Simulation summary

Q: What does GGA-PBEsol give for orthorhombic AlGa2As2Sb [Imm2, orthorhombic]?
A: The hole mass (harmonic mean over directions) is 0.089 m_e, the shear modulus (Hill average) is 36.65 GPa, the Young's modulus (Hill average) is 92.10 GPa, the Poisson's ratio (Hill average) is 0.257 and the Vickers hardness (empirical estimate) is 5.534 GPa.

Q: What does GGA-PBE give for tetragonal Li2KPS4 [I-42m, tetragonal]?
A: The lattice constant a is 6.509 Å, the lattice constant c is 8.273 Å, the density is 2.011 g/cm³, the mean distance to the nearest neighbour is 2.318 Å and the shortest distance between two atoms is 2.063 Å.